- gaseous Re(O)H, name: hydridooxorhenium: ωB97M-V//ωB97X-D3(BJ) rhenium 6s content of the orbital containing the added electron in the relaxed negative ion 52 %, rhenium 5d content of the orbital containing the added electron in the relaxed negative ion 35 %, oxygen 2p content of the orbital containing the added electron in the relaxed negative ion 4 %, share of the attached electron's orbital in the relaxed anion not accounted for by the isolated atoms' occupied shells 7 %, r.m.s. radius of the attached electron's orbital in the geometry-optimised anion 1.9 angstrom
- gaseous Re(OH)2, name: dihydroxorhenium: ωB97M-V//ωB97X-D3(BJ) rhenium 6s content of the orbital containing the added electron in the relaxed negative ion 66 %, rhenium 5d content of the orbital containing the added electron in the relaxed negative ion 28 %, share of the attached electron's orbital in the relaxed anion not accounted for by the isolated atoms' occupied shells 4 %, r.m.s. radius of the attached electron's orbital in the geometry-optimised anion 2.0 angstrom